formula, case, method, quadrupole coupling eQVzz/h of ²⁷Al [MHz], net spin on the atom (in its Voronoi cell) [electrons]
sapphire (Al2O3), "technetium at the aluminum position, charge +1, spin 3/2, about C3 symmetry, nucleus: Al with 6 O at 1.82 to 2.05 Å, 2.72 Å from the atom with the most spin", PBEsol on HSE06 geometries, 5.94, 0.005
AlN, "hydrogen–lithium complex (H_{i}–Li_{Al}), charge 0, spin 1/2, about Cs symmetry, nucleus: Al with 4 N at 1.87 to 1.93 Å and 1 Li at 2.62 Å, 1.93 Å from the atom with the most spin", PBEsol on HSE06 geometries, 6.04, 0.002